Computed values

BEEF-vdW gives a neutral vacant manganese site in MnRhAsO (P4/nmm) (32-atom cell, from the pure elements) (remark: doubtful: it includes the strain energy of another functional's geometry) a defect formation enthalpy ΔH_f of 0.24 eV.
r²SCAN+D3(BJ) predicts that neutral boron at an interstitial site in ScCu2Zn10 (P-1) (26-atom cell, from the pure elements) (remark: doubtful: it includes the strain energy of another functional's geometry) has a defect formation enthalpy ΔH_f of 1.46 eV.
vdW-DF-cx gives a neutral vacant calcium site in CaYZn4 (Immm) (24-atom cell, from the pure elements) (remark: doubtful: it includes the strain energy of another functional's geometry) a defect formation enthalpy ΔH_f of 3.36 eV.
LDA gives neutral hydrogen at an interstitial site in Ti5B2Se (I4/mcm) (32-atom cell, from the pure elements) (remark: doubtful: it includes the strain energy of another functional's geometry) a defect formation enthalpy ΔH_f of -1.56 eV.
OFR2 gives a neutral Se vacancy in YSeF (Pnma) (24-atom cell, from the pure elements) (remark: doubtful: it includes the strain energy of another functional's geometry) a defect formation enthalpy ΔH_f of 4.64 eV.
HSE06 predicts that neutral krypton at an interstitial site in GaBP2 (P-4m2) (32-atom cell, from the pure elements) (remark: doubtful: it includes the strain energy of another functional's geometry) has a defect formation enthalpy ΔH_f of 7.80 eV.
PET-OMat-S (machine-learned potential) gives a neutral vacant hafnium site (next to 12 Al and 4 Hf) in Hf3WAl8 (Cm) (36-atom cell, from the pure elements) a defect formation enthalpy ΔH_f of 2.93 eV.
PET-OMAD-S (machine-learned potential) predicts that a neutral vacant platinum site in LaRh2PtB (P4/mmm) (30-atom cell, from the pure elements) has a defect formation enthalpy ΔH_f of 0.54 eV.
r2SCAN gives a neutral vacant cesium site (6-fold site) in Cs3AgF4 (Immm) (32-atom cell, from the pure elements) a defect formation enthalpy ΔH_f of 4.01 eV.
r²SCAN+SOC gives a neutral vacant tellurium site (next to 3 Hf) in a sheet of Hf2TiTe6 (27-atom cell, from the pure elements) (remark: doubtful: it includes the strain energy of another functional's geometry) a defect formation enthalpy ΔH_f of 2.71 eV.
WC predicts that neutral lithium at an interstitial site in Ge6STe5 (P1) (24-atom cell, from the pure elements) (remark: doubtful: it includes the strain energy of another functional's geometry) has a defect formation enthalpy ΔH_f of -0.37 eV.
PBEsol gives a neutral vacant zirconium site in Zr3Ti3GeSi2 (P31m) (27-atom cell, from the pure elements) a defect formation enthalpy ΔH_f of 4.68 eV.
HSE06 predicts that a neutral antimony antisite on the aluminum site in ordered In0.5Al0.5Sb (P-4m2) (32-atom cell, from the pure elements) (remark: doubtful: it includes the strain energy of another functional's geometry) has a defect formation enthalpy ΔH_f of 1.90 eV.
r2SCAN gives a neutral vacant scandium site in YScPd2 (Fm-3m) (32-atom cell, from the pure elements) a defect formation enthalpy ΔH_f of 1.55 eV.
HSE06 predicts that a neutral rubidium self-interstitial in rubidium calcium chloride (R3c) (30-atom cell, from the pure elements) (remark: doubtful: it includes the strain energy of another functional's geometry) has a defect formation enthalpy ΔH_f of 2.49 eV.
LDA predicts that a neutral lead antisite on the tellurium site (site 1 of 2) in Pb3CdSeTe3 (Pmmm) (32-atom cell, from the pure elements) (remark: doubtful: it includes the strain energy of another functional's geometry) has a defect formation enthalpy ΔH_f of 1.71 eV.
PET-OMAD-S (machine-learned potential) predicts that a neutral selenium self-interstitial in Ge6SSeTe4 (Pm) (24-atom cell, from the pure elements) has a defect formation enthalpy ΔH_f of 1.01 eV.
PET-OMat-S (machine-learned potential) gives a neutral vacant manganese site in TiMn2 (Fd-3m) (24-atom cell, Mn-rich) a defect formation enthalpy ΔH_f of 2.24 eV.
LDA gives a neutral antimony antisite on the arsenic site (next to 1 Al and 3 Ga) in ordered Ga0.5Al0.5As0.25Sb0.75 (Pm) (32-atom cell, from the pure elements) (remark: doubtful: it includes the strain energy of another functional's geometry) a defect formation enthalpy ΔH_f of 0.26 eV.
r²SCAN+rVV10 gives neutral lithium at an interstitial site in In5AlSb6 (P3m1) (36-atom cell, from the pure elements) (remark: doubtful) a defect formation enthalpy ΔH_f of -0.09 eV.
PBEsol gives a neutral vacant tellurium site (site 1 of 2) in ordered Hg0.5Zn0.5Te (Pna21) (32-atom cell, from the pure elements) a defect formation enthalpy ΔH_f of 1.81 eV.
r2SCAN predicts that a neutral vacant phosphorus site (site 3 of 3) in Ga7P3As2Sb2 (Cm) (42-atom cell, from the pure elements) (remark: doubtful) has a defect formation enthalpy ΔH_f of 3.56 eV.
LDA predicts that a neutral vacant plutonium site in plutonium disilicide (P6/mmm) (36-atom cell, Pu-rich) (remark: not the ground state) has a defect formation enthalpy ΔH_f of 3.50 eV.
r2SCAN predicts that a neutral vacant oxygen site (site 1 of 3) in lanthanum indate (P21/m) (30-atom cell, from the pure elements) has a defect formation enthalpy ΔH_f of 3.96 eV.
r2SCAN predicts that a neutral Ir vacancy (site 2 of 2) in Ir3CuAl4 (P4/mmm) (32-atom cell, from the pure elements) has a defect formation enthalpy ΔH_f of 1.82 eV.
r2SCAN predicts that a neutral aluminum antisite on the chromium site in CrAl (Imma) (36-atom cell, Al-rich) (remark: doubtful: the cells may be in different spin or electronic states, so their differences needn't come from the stated change) has a defect formation enthalpy ΔH_f of -2.61 eV.
r2SCAN gives a neutral vacant indium site (site 1 of 4) in In4Al3P6As (P1) (28-atom cell, from the pure elements) a defect formation enthalpy ΔH_f of 4.81 eV.
LDA predicts that a neutral Ag vacancy in Mg5AgZn2 (Fmmm) (32-atom cell, from the pure elements) (remark: doubtful: it includes the strain energy of another functional's geometry) has a defect formation enthalpy ΔH_f of 1.28 eV.
r²SCAN+SOC predicts that a neutral tantalum antisite on the molybdenum site in Ta3Mo (P-1) (32-atom cell, Ta-rich) (remark: doubtful: it includes the strain energy of another functional's geometry) has a defect formation enthalpy ΔH_f of -0.04 eV.
MACE-MPA-0 (machine-learned potential) gives a neutral vacant magnesium site (5-fold site) in Mg3MnN3 (Cmcm) (28-atom cell, from the pure elements) a defect formation enthalpy ΔH_f of 1.88 eV.
HSE06 predicts that a neutral Br vacancy in RbO4Br (Pnma) (48-atom cell, from the pure elements) has a defect formation enthalpy ΔH_f of 0.25 eV.
r2SCAN gives a neutral Ni vacancy (next to 4 Fe and 8 Ni) in FePd2Ni5 (I4/mmm) (32-atom cell, from the pure elements) a defect formation enthalpy ΔH_f of 1.92 eV.